DFT results

Q: What does PBE+D3(BJ) give for Ti2Cl3I2Br [Pm, #6] (remark: doubtful)?
A: The spin polarisation near the Fermi level is 12.57 %.

Task: estimate the DFT (PBEsol) result for a neutral I self-interstitial (I_i) in marshite (CuI) (supercell of 32 atoms, under iodine-rich conditions).
Answer: formation energy 2.27 eV

Task: estimate the rSCAN result for PdAu (11-20) [R-3m, #166] (5.6 Å thick film) (remark: doubtful).
Answer: density of states within about 0.2 eV of the Fermi level 0.906 states/eV per atom

Task: estimate the DFT-LDA result for ZnGeN2 [R3m, #160] (remark: doubtful: it includes the strain energy of another functional's geometry).
Answer: formation energy -0.42 eV/atom

Task: estimate the MS2 result for Ti4GeSi7 [C2, #5].
Answer: density of states within about 0.4 eV of the Fermi level 0.345 states/eV per atom

Task: estimate the DFT (PBEsol) result for In4GaP5 (11-20) [R3m, #160] (4.1 Å thick film).
Answer: ionization energy 5.46 eV

Task: estimate the r2SCAN+rVV10 result for TaNbC2 (1 1 0) [P4/mmm, #123] (6.7 Å thick film) (remark: doubtful: it includes the strain energy of another functional's geometry).
Answer: surface energy 1.83 J/m2

Q: What does Stillinger-Weber (force field) give for Cd4Hg2SeS5 [P3m1, #156]?
A: The elastic Debye temperature is 266.8 K.